Calculated properties

compound & case & functional & remark & result \\
\hline
isolated Mn adatom on the bare NiAl(110) surface & - & r2SCAN+rVV10 & - & distance to the nearest Ni atom (at the easiest hop's saddle) 2.27 Å; height above the clean surface's outermost atom (at the easiest hop's saddle) 1.95 Å; Bader charge (at the easiest hop's saddle) 0.45 e; magnitude of its Hirshfeld spin moment (at the easiest hop's saddle) 4.84 μB \\
OH-terminated amorphous SiO₂ (4.1 OH nm⁻²) & loss peak (mostly the O-H stretch of OH bonded to Si) in the infrared difference spectrum (after less before, reacting groups only, field normal to the surface, 20 cm-1 line width) of the step O-H* + SiMe3(OMe) → O-SiMe2(OMe)* + CH4, 1.5 nm² cell & r2SCAN+rVV10 & not checked against measurements; one small patch, and a learned potential made the glass; the product may have lower forms & infrared intensity lost (per cell, as that of one line of the same height) 110 km/mol \\
tetragonal rutile stannic oxide & complex formed by an indium substitutional on tin and an indium substitutional on tin (In_Sn–In_Sn), charge -1, spin 1/2, about Cs symmetry, nucleus: In with 6 O at 2.06 to 2.21 Å, part of the defect, 2.21 Å from the atom with the most spin & PBEsol on HSE06 geometries & the isotropic part lacks core polarization & isotropic ¹¹⁵In hyperfine coupling a -62.6 MHz; axial ¹¹⁵In hyperfine coupling b (A∥ = a + 2b) -0.97 MHz \\
regular Si–O bond near the SiO₂/Si₀.₅Ge₀.₅(001) interface, with the Si₀.₅Ge₀.₅ strained to Si & 0.6 Å into the Si0.5Ge0.5 from interface 1, total charge 0, reaction: Si-O + HF → Si-F + H-O & RPBE & one path at one site in one model; not checked against measurements & forward barrier 0.93 eV; reverse barrier 0.32 eV; reaction energy (final less initial state) 0.61 eV \\
gaseous GeMe(OMe)2 & name: dimethoxo(methyl)germanium & G0W0@ωB97X-D3(BJ)//ωB97X-D3(BJ) & not checked against measurements & binding energy of occupied level 7 (counted from the highest, with levels of like energy grouped) 11.9 eV; binding energy of occupied level 8 (counted from the highest, with levels of like energy grouped) 12.6 eV; binding energy of occupied level 9 (counted from the highest, with levels of like energy grouped) 13.1 eV; binding energy of occupied level 10 (counted from the highest, with levels of like energy grouped) 14.3 eV; binding energy of occupied level 11 (counted from the highest, with levels of like energy grouped) 14.5 eV; binding energy of occupied level 12 (counted from the highest, with levels of like energy grouped) 15.0 eV \\
single W adatom at a close-packed step of V(110) & - & r2SCAN+rVV10 & this method missed its lab check on barriers; the adatom is metastable, as it's lower once it enters or rearranges the surface; the program warned about an electronic state & hopping barrier along the step's foot 0.310 eV \\
Rh(100) with adsorbed cyclo-CH₂CHCHCHCHCH & - & rev-vdW-DF2 & - & shortest bond from adsorbate C to surface Rh 2.12 Å; longest C-C bond length within the adsorbate 1.52 Å \\
pristine (111) facet of Al & ordered monolayer of the alcohol C4H10O (R-OH → RO* + ½ H2, R = butyl), 4.15 molecules per nm², 2 per cell & r2SCAN+rVV10 on rev-vdW-DF2 geometries & not checked against measurements; a thicker slab binds a little more weakly & reaction energy per molecule (from the uncoated surface and the gas, negative if favourable) -1.31 eV \\